1. Ag2Co2NpS6 [#12]: r2SCAN Co–S nearest-neighbor distance 2.29 Å, Np–S nearest-neighbor distance 2.66 Å, Ag–S nearest-neighbor distance 2.73 Å
2. Er6Mn23 [#225]: r2SCAN bulk modulus K 70 GPa